First-principles data

At the r²SCAN level, BaSrBiScO<sub>6</sub> (space group #216) shows a net magnetic moment μ of 0.00 μB per atom. At the r²SCAN level, Lu<sub>2</sub>O<sub>2</sub>(SO<sub>4</sub>) (space group #15) shows a net magnetic moment μ of 0.00 μB per atom. At the r2SCAN+rVV10 level, K2PdI6 (space group Fm-3m) shows a net magnetic moment μ of 0.00 μB per atom. According to r²SCAN, HfMoB<sub>4</sub> (space group #191) has a net magnetic moment μ of 0.00 μB per atom. At the r2SCAN+rVV10 level, LaMoN3 (space group Pna21) shows a net magnetic moment μ of 0.00 μB per atom. According to r²SCAN, TlAgCa<sub>2</sub>O<sub>4</sub> (space group #65) has a net magnetic moment μ of 0.00 μB per atom. At the r²SCAN level, CrV2AsSe2 (space group Cmcm) shows a net magnetic moment μ of 0.00 μB per atom. At the r²SCAN level, Cs<sub>2</sub>K<sub>3</sub>Cd<sub>5</sub>P<sub>5</sub> (space group #38) shows a net magnetic moment μ of 0.00 μB per atom. At the r2SCAN+D4 level, BBr<sub>3</sub> (space group #176) shows a net magnetic moment μ of 0.00 μB per atom. At the r2SCAN+U level, LiNbO3-type FeInO<sub>3</sub> shows a net magnetic moment μ of 0.00 μB per atom. At the HSE level, K<sub>2</sub>PdO<sub>2</sub> (space group #71) shows a net magnetic moment μ of 0.00 μB per atom. According to r2SCAN+rVV10, PaNF2 (space group Cmcm) has a net magnetic moment μ of 0.00 μB per atom.